{"compound": "SiGe", "space_group": "Pmma, no. 51", "system": "Co substituting for Si, -1.2% (100) biaxial strain ({110} of the parent cubic lattice), 1 out of 16 replaced", "method": "DFT-PBE", "remark": "doubtful", "total magnetization of the cell [μB]": 0.487, "largest on-site spin moment [μB]": 0.209}
{"compound": "wurtzite MgTe", "system": "neutral interstitial Cu, 36-atom supercell at -0.75% (0001) epitaxial strain", "method": "PBEsol+D3", "remark": "doubtful", "total magnetization of the cell [μB]": 0.242, "largest on-site spin moment [μB]": 0.081}
{"compound": "BaC2N2S2", "space_group": "C2/c, no. 15", "system": "neutral C vacancy defect, periodic cell with 28 atoms", "method": "rSCAN", "total magnetization of the cell [μB]": 2, "largest on-site spin moment [μB]": 0.740}
{"compound": "BN", "space_group": "P-6m2, no. 187", "system": "neutral N vacancy defect (site 2 of 2), 36-atom supercell at -3% (0001) epitaxial strain", "method": "rev-vdW-DF2", "total magnetization of the cell [μB]": 0.999, "largest on-site spin moment [μB]": 0.093}